DFT results

1. tetragonal TiRu3Al2 [P4/mmm, tetragonal], neutral vacancy on the ruthenium sublattice (V_Ru) (next to 8 Al), supercell of 24 atoms: HSEsol (remark: doubtful) density of electronic states g(E) within roughly 0.4 eV on either side of the Fermi level 0.366 states/eV per atom
2. orthorhombic HfMoN2 [Pnma, orthorhombic], (010) face, film thickness 7.5 Å: PET-OMAD-S (machine-learned potential) surface energy γ 2.32 J m⁻²
3. tetragonal Y5NiAu4 [P4/mmm, tetragonal]: DFT-LDA (remark: doubtful: it includes the strain energy of another functional's geometry) enthalpy of formation -0.74 eV atom⁻¹
4. Ga2AlSb3 [P31m], Te substituting for Sb (next to 4 Ga), 1 in 18: HSE06 hybrid DFT (remark: doubtful: it includes the strain energy of another functional's geometry) ΔE_sub 0.62 eV
5. TlSe-type InGaSe2: SCAN (remark: doubtful: it includes the strain energy of another functional's geometry) enthalpy of formation -0.53 eV atom⁻¹
6. monoclinic Mg2B [C2/m, monoclinic], boron-site carbon (C_B), 1 in every 18 substituted: r²SCAN-L (remark: doubtful: it includes the strain energy of another functional's geometry) ΔE_sub 0.67 eV
7. tetragonal Mg3TiNi4 [P4/mmm, tetragonal], nickel-site silver (Ag_Ni) (9-fold site), 1 in every 16 substituted: r2SCAN meta-GGA density of electronic states g(E) within roughly 0.4 eV on either side of the Fermi level 0.591 states/eV per atom
8. tetragonal Ta5Mo2 [I4/mmm, tetragonal]: MACE-MPA-0 (machine-learned potential) Voigt–Reuss–Hill shear modulus 58.02 GPa, VRH Young's modulus 160.8 GPa, elastic stiffness coefficient c11 370.9 GPa, elastic stiffness coefficient c12 178.5 GPa, elastic stiffness coefficient c13 170.0 GPa, elastic stiffness coefficient c33 332.8 GPa
9. orthorhombic MnPdCoNi5 [Amm2, orthorhombic]: DFT (PBEsol) magnetization M 1.06 Bohr magnetons per atom
10. rhombohedral Ni2TeSe3 [R-3m, rhombohedral], ultrathin sheet, 1 layer thick: rVV10 enthalpy of formation -0.07 eV atom⁻¹
11. orthorhombic ZrIrSi [Pnma, orthorhombic], (100) face, film thickness 6.5 Å: r2SCAN meta-GGA surface energy γ 2.57 J m⁻²
12. In3Al2P4As [Imm2]: HSE06 hybrid DFT volume per atom 24.0 Å³/atom